First-principles data

Task: estimate the r2SCAN, with independent particles result for Ba2UN3 [#15] (gap: HSE06, wavelength: 193, period: 100, width: 30, height: 150).
Answer: index of refraction of the film at 193 nm 2.15 and 193 nm k value of the film 1.23

Task: estimate the r2SCAN, with independent particles result for Sc6FeCu5 [Immm] (gap: HSE06, wavelength: 193, period: 50, width: 15, height: 150).
Answer: index of refraction of the film at 193 nm 1.54 and 193 nm k value of the film 2.19

Q: What does PBEsol, with independent particles give for V12AuGa3 [#47] (gap: HSE06, wavelength: 193, period: 100, width: 30, height: 150)?
A: The index of refraction of the film at 193 nm is 1.39 and the 193 nm k value of the film is 2.33.

Q: What does r2SCAN+rVV10, with independent particles give for Pb3GeO5 [#4] (gap: own, wavelength: 193, period: 100, width: 30, height: 150)?
A: The index of refraction of the film at 193 nm is 2.04 and the 193 nm k value of the film is 1.38.

Q: What does r2SCAN with the gap of G0W0@r2SCAN, with independent particles give for Ba2BiNbO6 [#148] (gap: G0W0, wavelength: 193, period: 100, width: 30, height: 150)?
A: The index of refraction of the film at 193 nm is 2.48 and the 193 nm k value of the film is 1.68.

Task: estimate the r2SCAN, with independent particles result for Cd2Co3O8 [#12] (gap: own, wavelength: 193, period: 100, width: 30, height: 150).
Answer: index of refraction of the film at 193 nm 1.37 and 193 nm k value of the film 1.41

Task: estimate the PBEsol, with independent particles result for La4Bi3Te [#139] (gap: HSE06, wavelength: 193, period: 100, width: 30, height: 150).
Answer: index of refraction of the film at 193 nm 1.14 and 193 nm k value of the film 2.31

Q: What does r2SCAN with the gap of G0W0@r2SCAN, with independent particles give for LiCaMgSiN3 [#12] (gap: G0W0, wavelength: 193, period: 100, width: 30, height: 150)?
A: The index of refraction of the film at 193 nm is 2.73 and the 193 nm k value of the film is 0.52.